First-principles data

* (100)-oriented freestanding β-Ga2O3 (C2/m) film 6 cation layers thick, indexed on a 12.2 × 3.0 × 5.8 Å cell, 2×1 cell, bare, doped with 1 Sn for Ga and 1 N for O per 35 Å² cell, dopants in the second cation layer: PBEsol on r²SCAN+rVV10 geometries (remark: not checked against measurements) solution energy (taking up rutile SnO2 and NH3 and giving off β-Ga2O3 and H2O) 1.486 eV per Sn, ΔE_vac(doped) − ΔE_vac(undoped) with ΔE_vac taken as dopant-side face minus far face -0.20 eV